First-principles data

PET-OMat-S (machine-learned potential) run on orthorhombic MnAlSn (space group Pnma), +0.8% biaxial strain in the (001) plane finished: lowest zone-center optical phonon frequency (negative if imaginary) = 86.78 cm⁻¹
PBEsol run on orthorhombic Ti3GaC (space group Cmcm) finished: lowest zone-center optical phonon frequency (negative if imaginary) = 137.2 cm⁻¹